Al4SbN3 (space group P2_1)
functional: hybrid DFT (HSE06)
N-site bond length averaged over the 4 nearest neighbours: 1.919 Å

LaYO2Te (space group I4mm)
functional: DFT-PBEsol
volume per atom: 20.1 Å³/atom